According to r2SCAN on r2SCAN+rVV10 geometries, a surface Al atom (bonded to 3 O, and to N of the adsorbate; 0.4 Å above the adsorbate-free surface's top heavy atom) beside intact adsorbed SiH2(NMe2)2 on Al2O3(0001) (α phase, clean surface) (coverage 0.73 × 10¹⁴ cm⁻²) (remark: partly dissociated, with a bond stretched by over 18%; a bond of the surface opens) has a ground-state Bader charge of Al of 2.46 e and an Al Bader charge (core-hole state, incl. hole charge) of 2.92 e.